Computed values

AlTi2VO6 [P1] | r2SCAN+U | phonon contribution to the Helmholtz free energy (T = 50 K): 74 meV atom⁻¹ | phonon contribution to the Helmholtz free energy (T = 100 K): 73 meV atom⁻¹ | phonon contribution to the Helmholtz free energy (T = 200 K): 68 meV atom⁻¹ | phonon contribution to the Helmholtz free energy (T = 298 K): 56 meV atom⁻¹ | phonon contribution to the Helmholtz free energy (T = 600 K): -16 meV atom⁻¹ | phonon contribution to the Helmholtz free energy (T = 1000 K): -165 meV atom⁻¹
6H-perovskite Ba$_3$CaO$_9$Sb$_2$ | r2SCAN | phonon contribution to the Helmholtz free energy (T = 50 K): 56 meV atom⁻¹ | phonon contribution to the Helmholtz free energy (T = 100 K): 53 meV atom⁻¹ | phonon contribution to the Helmholtz free energy (T = 200 K): 39 meV atom⁻¹ | phonon contribution to the Helmholtz free energy (T = 298 K): 17 meV atom⁻¹ | phonon contribution to the Helmholtz free energy (T = 600 K): -88 meV atom⁻¹ | phonon contribution to the Helmholtz free energy (T = 1000 K): -284 meV atom⁻¹
EuZn2As2 [P-3m1] | r2SCAN | phonon contribution to the Helmholtz free energy (T = 50 K): 24 meV atom⁻¹ | phonon contribution to the Helmholtz free energy (T = 100 K): 19 meV atom⁻¹ | phonon contribution to the Helmholtz free energy (T = 200 K): -5 meV atom⁻¹ | phonon contribution to the Helmholtz free energy (T = 298 K): -40 meV atom⁻¹ | phonon contribution to the Helmholtz free energy (T = 600 K): -191 meV atom⁻¹ | phonon contribution to the Helmholtz free energy (T = 1000 K): -451 meV atom⁻¹
δ-Ho$_2$O$_7$Si$_2$ [Pnma] | r2SCAN | phonon contribution to the Helmholtz free energy (T = 50 K): 83 meV atom⁻¹ | phonon contribution to the Helmholtz free energy (T = 100 K): 82 meV atom⁻¹ | phonon contribution to the Helmholtz free energy (T = 200 K): 73 meV atom⁻¹ | phonon contribution to the Helmholtz free energy (T = 298 K): 59 meV atom⁻¹ | phonon contribution to the Helmholtz free energy (T = 600 K): -20 meV atom⁻¹ | phonon contribution to the Helmholtz free energy (T = 1000 K): -176 meV atom⁻¹
CoSb2O6 [P-31m] | r2SCAN+U | phonon contribution to the Helmholtz free energy (T = 50 K): 73 meV atom⁻¹ | phonon contribution to the Helmholtz free energy (T = 100 K): 72 meV atom⁻¹ | phonon contribution to the Helmholtz free energy (T = 200 K): 64 meV atom⁻¹ | phonon contribution to the Helmholtz free energy (T = 298 K): 50 meV atom⁻¹ | phonon contribution to the Helmholtz free energy (T = 600 K): -29 meV atom⁻¹ | phonon contribution to the Helmholtz free energy (T = 1000 K): -188 meV atom⁻¹
SrCu3Ti4O12 [Im-3] | r2SCAN | phonon contribution to the Helmholtz free energy (T = 50 K): 65 meV atom⁻¹ | phonon contribution to the Helmholtz free energy (T = 100 K): 64 meV atom⁻¹ | phonon contribution to the Helmholtz free energy (T = 200 K): 56 meV atom⁻¹ | phonon contribution to the Helmholtz free energy (T = 298 K): 41 meV atom⁻¹ | phonon contribution to the Helmholtz free energy (T = 600 K): -41 meV atom⁻¹ | phonon contribution to the Helmholtz free energy (T = 1000 K): -207 meV atom⁻¹
CNb$_3$Si [Cmcm] | r2SCAN | phonon contribution to the Helmholtz free energy (T = 50 K): 56 meV atom⁻¹ | phonon contribution to the Helmholtz free energy (T = 100 K): 55 meV atom⁻¹ | phonon contribution to the Helmholtz free energy (T = 200 K): 45 meV atom⁻¹ | phonon contribution to the Helmholtz free energy (T = 298 K): 26 meV atom⁻¹ | phonon contribution to the Helmholtz free energy (T = 600 K): -68 meV atom⁻¹ | phonon contribution to the Helmholtz free energy (T = 1000 K): -250 meV atom⁻¹
NiPtIrO6 [P-31c] | r2SCAN+U | phonon contribution to the Helmholtz free energy (T = 50 K): 72 meV atom⁻¹ | phonon contribution to the Helmholtz free energy (T = 100 K): 70 meV atom⁻¹ | phonon contribution to the Helmholtz free energy (T = 200 K): 62 meV atom⁻¹ | phonon contribution to the Helmholtz free energy (T = 298 K): 47 meV atom⁻¹ | phonon contribution to the Helmholtz free energy (T = 600 K): -33 meV atom⁻¹ | phonon contribution to the Helmholtz free energy (T = 1000 K): -194 meV atom⁻¹
AlGaMgO$_4$ [P4$_1$22] | r2SCAN | phonon contribution to the Helmholtz free energy (T = 50 K): 82 meV atom⁻¹ | phonon contribution to the Helmholtz free energy (T = 100 K): 82 meV atom⁻¹ | phonon contribution to the Helmholtz free energy (T = 200 K): 78 meV atom⁻¹ | phonon contribution to the Helmholtz free energy (T = 298 K): 67 meV atom⁻¹ | phonon contribution to the Helmholtz free energy (T = 600 K): 3 meV atom⁻¹ | phonon contribution to the Helmholtz free energy (T = 1000 K): -136 meV atom⁻¹
Ba$_9$Ge$_4$O [I4/m] | r2SCAN | phonon contribution to the Helmholtz free energy (T = 50 K): 14 meV atom⁻¹ | phonon contribution to the Helmholtz free energy (T = 100 K): 5 meV atom⁻¹ | phonon contribution to the Helmholtz free energy (T = 200 K): -29 meV atom⁻¹ | phonon contribution to the Helmholtz free energy (T = 298 K): -75 meV atom⁻¹ | phonon contribution to the Helmholtz free energy (T = 600 K): -261 meV atom⁻¹ | phonon contribution to the Helmholtz free energy (T = 1000 K): -567 meV atom⁻¹
PdSn$_4$ [Ccce] | r2SCAN | phonon contribution to the Helmholtz free energy (T = 50 K): 17 meV atom⁻¹ | phonon contribution to the Helmholtz free energy (T = 100 K): 9 meV atom⁻¹ | phonon contribution to the Helmholtz free energy (T = 200 K): -21 meV atom⁻¹ | phonon contribution to the Helmholtz free energy (T = 298 K): -63 meV atom⁻¹ | phonon contribution to the Helmholtz free energy (T = 600 K): -237 meV atom⁻¹ | phonon contribution to the Helmholtz free energy (T = 1000 K): -528 meV atom⁻¹
Br$_2$ORb$_4$ [I4/mmm] | r2SCAN+rVV10 | phonon contribution to the Helmholtz free energy (T = 50 K): 14 meV atom⁻¹ | phonon contribution to the Helmholtz free energy (T = 100 K): 3 meV atom⁻¹ | phonon contribution to the Helmholtz free energy (T = 200 K): -34 meV atom⁻¹ | phonon contribution to the Helmholtz free energy (T = 298 K): -83 meV atom⁻¹ | phonon contribution to the Helmholtz free energy (T = 600 K): -277 meV atom⁻¹ | phonon contribution to the Helmholtz free energy (T = 1000 K): -594 meV atom⁻¹